At the optB88-vdW//rev-vdW-DF2 level, the reaction MoHCp(CO)2* → MoH(CO)2* + (Cp)* on Mo(110) (remark: the same calculation in rev-vdW-DF2 missed its lab check; a lower path, on which other bonds change too, may exist; DFT didn't follow the whole path) shows a reaction barrier measured from the adsorbed reactant of 2.01 eV.